DFT results

According to DFT-r2SCAN, BTaC2 (space group P3m1) (on the lattice of BVC2) has a mean distance to the nearest neighbour of 1.779 Å and a mean distance from the Ta site to its 4 nearest neighbours of 1.990 Å. At the rev-vdW-DF2 level, hexagonal Ge₂Sb₂Te₅ (space group P3̄m1, no. 164) (under biaxial strain of -3% in the (0001) plane, other dimensions fixed) shows a mean distance to the nearest neighbour of 2.947 Å, a shortest distance from Sb to its first shell of neighbours of 2.972 Å and a longest distance from Sb to its first shell of neighbours of 3.151 Å. According to DFT-r2SCAN, orthorhombic In₄Au (space group Ccce, no. 68) (+3% shear, axes [001] and [010]) has a mean distance to the nearest neighbour of 2.859 Å, a shortest distance from Au to its first shell of neighbours of 2.858 Å and a longest distance from Au to its first shell of neighbours of 2.863 Å. At the DFT-r2SCAN level, trigonal InBP₂ (space group P3̄m1, no. 164) (constrained to the ScBP₂ lattice) shows a mean distance to the nearest neighbour of 2.244 Å and a mean distance from the In site to its 6 nearest neighbours of 2.622 Å. According to DFT-r2SCAN, tetragonal SnZrSr₂O₆ (space group I4/m, no. 87) (under biaxial strain of +2.25% in the (001) plane, other dimensions fixed) has a mean distance to the nearest neighbour of 2.200 Å, a shortest distance from Zr to its first shell of neighbours of 2.082 Å and a longest distance from Zr to its first shell of neighbours of 2.121 Å. At the DFT-PBE level, orthorhombic ZnNi₂Mn (space group Pmmm, no. 47) (+3% shear, axes [010] and [100]) shows a mean distance to the nearest neighbour of 2.493 Å, a shortest distance from Mn to its first shell of neighbours of 2.490 Å and a longest distance from Mn to its first shell of neighbours of 3.193 Å. At the DFT-r2SCAN level, orthorhombic WZrC₂ (space group Pmm2, no. 25) (-3% uniaxial deformation along [001], cell otherwise fixed) shows a mean distance to the nearest neighbour of 2.207 Å, a shortest distance from Zr to its first shell of neighbours of 2.317 Å and a longest distance from Zr to its first shell of neighbours of 2.400 Å. At the DFT-r2SCAN level, a sheet of ZnGeBr6 shows a mean distance to the nearest neighbour of 2.512 Å, a height between the outermost atoms of 2.915 Å, a lattice constant a of 6.483 Å and a mean distance from the Zn site to its 6 nearest neighbours of 2.608 Å. According to DFT-PBEsol, LiCu3Al4O8 (space group C2) (-1.5% biaxial strain in the (010) plane, other dimensions held) has a mean distance to the nearest neighbour of 1.793 Å, a shortest distance from Cu to its first shell of neighbours of 1.887 Å and a longest distance from Cu to its first shell of neighbours of 1.913 Å. At the DFT-PBE level, trigonal Zn₂CdS₃ (space group P3m1, no. 156) (+3% uniaxial deformation along [112̄0], cell otherwise fixed) shows a mean distance to the nearest neighbour of 2.399 Å, a shortest distance from Cd to its first shell of neighbours of 2.528 Å and a longest distance from Cd to its first shell of neighbours of 2.573 Å. At the DFT-PBEsol level, Ba2ZnSb2 (space group Ibam) (+1% biaxial strain in the (001) plane, other dimensions held) shows a mean distance to the nearest neighbour of 2.996 Å, a shortest distance from Zn to its first shell of neighbours of 2.766 Å and a longest distance from Zn to its first shell of neighbours of 2.766 Å. According to DFT-PBEsol, trigonal Ti₂WZrN₄ (space group P3̄m1, no. 164) (+2.25% shear, axes [11̄00] and [112̄0]) has a mean distance to the nearest neighbour of 2.149 Å, a shortest distance from W to its first shell of neighbours of 2.191 Å and a longest distance from W to its first shell of neighbours of 2.195 Å. According to PBE+D3(BJ), 2H-SnS₂ (space group P3̄m1, no. 164) (+2% uniaxial deformation along [11̄00], cell otherwise fixed) has a mean distance to the nearest neighbour of 2.585 Å, a shortest distance from S to its first shell of neighbours of 2.585 Å and a longest distance from S to its first shell of neighbours of 2.610 Å. According to DFT-PBEsol, CsCl-type RbI (space group Pm3̄m, no. 221) (under biaxial strain of +2% in the (001) plane, other dimensions fixed) has a mean distance to the nearest neighbour of 3.820 Å, a shortest distance from Rb to its first shell of neighbours of 3.820 Å and a longest distance from Rb to its first shell of neighbours of 3.820 Å. At the DFT-PBEsol level, a two-dimensional structure of GaSe (in-plane ε_xx = ε_yy = +1%) shows a mean distance to the nearest neighbour of 2.451 Å, a height between the outermost atoms of 4.753 Å, a shortest distance from Ga to its first shell of neighbours of 2.433 Å and a longest distance from Ga to its first shell of neighbours of 2.470 Å. At the DFT-PBEsol level, tetragonal MoReO₆ (space group P4/mmm, no. 123) (+2% uniaxial deformation along [100], cell otherwise fixed) shows a mean distance to the nearest neighbour of 1.879 Å, a shortest distance from Mo to its first shell of neighbours of 1.882 Å and a longest distance from Mo to its first shell of neighbours of 1.923 Å. According to PBE+D3(BJ), hexagonal ordered In₀.₅Ga₀.₅S (space group P6̄m2, no. 187) (under biaxial strain of +2% in the (0001) plane, other dimensions fixed) has a mean distance to the nearest neighbour of 2.466 Å, a shortest distance from In to its first shell of neighbours of 2.517 Å and a longest distance from In to its first shell of neighbours of 2.790 Å. According to DFT-PBEsol, a sheet of Ge2PbC3 (+1.2% biaxial strain in its plane) has a mean distance to the nearest neighbour of 1.955 Å, a height between the outermost atoms of 7.552 Å, a shortest distance from C to its first shell of neighbours of 1.789 Å and a longest distance from C to its first shell of neighbours of 2.002 Å. At the DFT-PBEsol level, orthorhombic Sn₈AuPd (space group C222, no. 21) (under biaxial strain of +2% in the (001) plane, other dimensions fixed) shows a mean distance to the nearest neighbour of 2.819 Å, a shortest distance from Pd to its first shell of neighbours of 2.807 Å and a longest distance from Pd to its first shell of neighbours of 2.816 Å. At the PBE+D3(BJ) level, hexagonal GaNaSeTe (space group P6̄m2, no. 187) (constrained to the InGaSeTe lattice) shows a mean distance to the nearest neighbour of 2.648 Å and a mean distance from the Na site to its 4 nearest neighbours of 2.906 Å. According to DFT-PBE, rhombohedral ordered AlAs₀.₅Sb₀.₅ (space group R3m, no. 160) (under biaxial strain of +1.5% in the (0001) plane, other dimensions fixed) has a mean distance to the nearest neighbour of 2.563 Å, a shortest distance from Sb to its first shell of neighbours of 2.663 Å and a longest distance from Sb to its first shell of neighbours of 2.705 Å. At the DFT-PBEsol level, rhombohedral Ga₄InP₄Sb (space group R3m, no. 160) (constrained to the InGa₄As₄Sb lattice) shows a mean distance to the nearest neighbour of 2.469 Å and a mean distance from the P site to its 4 nearest neighbours of 2.506 Å. According to DFT-PBEsol, In2PAs (space group R3m) (+3% uniaxial strain along [11-20], other dimensions held) has a mean distance to the nearest neighbour of 2.592 Å, a shortest distance from In to its first shell of neighbours of 2.563 Å and a longest distance from In to its first shell of neighbours of 2.651 Å. According to DFT-PBE, a two-dimensional structure of BiSnSbTe₄ (uniaxial strain ε_yy = +3%, y in-plane and ⊥ shortest lattice vector) has a mean distance to the nearest neighbour of 3.108 Å, a height between the outermost atoms of 11.10 Å, a shortest distance from Sb to its first shell of neighbours of 3.025 Å, a longest distance from Sb to its first shell of neighbours of 3.240 Å and a transverse strain in the plane of -0.644 %. At the DFT-PBEsol level, trigonal VCrP₂ (space group P3̄m1, no. 164) (constrained to the CrVAs₂ lattice) shows a mean distance to the nearest neighbour of 2.480 Å and a mean distance from the P site to its 6 nearest neighbours of 2.489 Å. At the DFT-PBE level, tetragonal TiSnBa₂O₆ (space group P4/mmm, no. 123) (+4.5% shear, axes [100] and [001]) shows a mean distance to the nearest neighbour of 2.189 Å, a shortest distance from O to its first shell of neighbours of 1.995 Å and a longest distance from O to its first shell of neighbours of 2.109 Å. According to DFT-PBE, ScGa3C3 (space group P63/mmc) (on the lattice of ScAl3C3) has a mean distance to the nearest neighbour of 2.077 Å and a mean distance from the Ga site to its first shell of neighbours of 2.041 Å. At the DFT (LDA) level, rhombohedral PtNi (space group R3̄m, no. 166) (constrained to the IrPt lattice) shows a mean distance to the nearest neighbour of 2.721 Å and a mean distance from the Ni site to its 12 nearest neighbours of 2.731 Å. At the DFT-PBEsol level, orthorhombic InSc₂N₃ (space group Immm, no. 71) (+4.5% shear, axes [100] and [010]) shows a mean distance to the nearest neighbour of 2.226 Å, a shortest distance from In to its first shell of neighbours of 2.270 Å and a longest distance from In to its first shell of neighbours of 2.330 Å. At the rev-vdW-DF2 level, trigonal ScGe₂SbTe₅ (space group P3m1, no. 156) (under biaxial strain of +3% in the (0001) plane, other dimensions fixed) shows a mean distance to the nearest neighbour of 2.975 Å, a shortest distance from Ge to its first shell of neighbours of 2.960 Å and a longest distance from Ge to its first shell of neighbours of 3.149 Å. At the DFT-PBEsol level, orthorhombic Al₂InAs₂Sb (space group Imm2, no. 44) (+1.6% uniaxial deformation along [010], cell otherwise fixed) shows a mean distance to the nearest neighbour of 2.541 Å, a shortest distance from As to its first shell of neighbours of 2.480 Å and a longest distance from As to its first shell of neighbours of 2.660 Å. At the DFT-PBEsol level, rhombohedral GaIn₆Te₆Se (space group R3m, no. 160) (under biaxial strain of +2% in the (0001) plane, other dimensions fixed) shows a mean distance to the nearest neighbour of 3.046 Å, a shortest distance from Se to its first shell of neighbours of 2.917 Å and a longest distance from Se to its first shell of neighbours of 2.927 Å.